At the r2SCAN+U level, MnH2CPO6 [C2/m] shows an effective mass of electrons at an angle of 2° to the crystallographic a axis of 12 m₀.

According to r²SCAN, Sr₂Ag₇In₁₂ intermetallic [P6̄, no. 174] has a first-neighbor distance r(Ag–In) of 2.79 Å and a first-neighbor distance r(Sr–Ag) of 3.42 Å.

At the r²SCAN level, YCoAl intermetallic [Pnma, no. 62] shows an EFG Vzz (Al) of 1.80 ×10²¹ V/m², an asymmetry parameter of the electric field gradient at Al of 0.55, an Al NQCC (absolute value) of 6.37 MHz and a highest zero-field quadrupole resonance frequency of the Al nuclei of 1.82 MHz.

At the r2SCAN+U shifted to the HSE06 gap level, cobalt pyroarsenate [P1, no. 1] shows an index of refraction at 32° to the a-axis for a wavelength of 589 nm of 1.89, a 589 nm refractive index along an indicatrix axis inclined at 38° to b of 1.90 and a 589 nm refractive index for polarization 50° off the c-axis of 1.91.

At the r²SCAN level, the copper antimonide CuSb [Cmcm, no. 63] shows an average volume of copper atoms by Bader partitioning of 15.0 Å³ and an average volume of antimony atoms by Bader partitioning of 27.0 Å³.

According to r²SCAN, V₂CoPd₉ intermetallic [P4/mmm, no. 123] has a density of states at the Fermi energy of 0.95 per eV per atom.

According to r²SCAN, MgZr₅Co₆ intermetallic [Immm, no. 71] has a Drude plasma energy ħΩ_p of 3.06 eV, a root-mean-square Fermi velocity of 3.96 ×10⁵ m/s, a resistivity–mean free path product (ρλ) of 22.5 ×10⁻¹⁶ Ω m², a lowest free-carrier plasma energy of 2.69 eV, a maximum plasma energy ħω_p of 3.34 eV and a figure of merit ρλ along the optimal transport axis of 19.3 ×10⁻¹⁶ Ω m².

At the r2SCAN + SOC level, AgAsOF₄ [P2₁/c, no. 14] shows a VB spin splitting of 0.00 meV, a linear-in-k valence-band spin-splitting parameter of 0.00 eV Å, a conduction-band spin splitting of 0.00 meV and a CB spin-splitting coefficient α of 0.00 eV Å.